Computed values

Crystal; Symmetry; System; Theory; Remark; Result
α-Al2O3; R-3c; Mg on Al's site next to a vacancy of O, net spin 0 μB at charge +1 and 1 μB at charge 0; HSE06 + one-dimensional multiphonon theory; "from an extrapolated curve; other routes probably dominate; such values missed their lab check badly, and real capture can be far faster"; "direct MPE electron capture cross section at room temperature (initial charge +1) 2e-21 cm²; direct MPE electron capture cross section at 150 K (initial charge +1) 9e-22 cm²; direct MPE electron capture cross section at 450 K (initial charge +1) 1.1e-20 cm²; direct multiphonon rate coefficient for electron capture at room temperature into the defect with initial charge q = +1 3.7e-14 cm³/s; activation energy of the electron capture cross-section near 300 K, charge state +1 0.08 eV"
2H-aluminum nitride; -; Si-Ti pair (SiAl–TiAl), charge 0, spin 1, about C1 symmetry, nucleus: Si with 4 N at 1.72 to 1.79 Å, part of the defect, 3.17 Å from the atom with the most spin; HSE06 hybrid DFT; the isotropic part lacks core polarization; "²⁹Si principal hyperfine coupling constant (smallest in magnitude) -16.9 MHz; intermediate-magnitude principal value of the ²⁹Si hyperfine tensor -17.7 MHz; largest-magnitude principal component of A(²⁹Si) -19.3 MHz"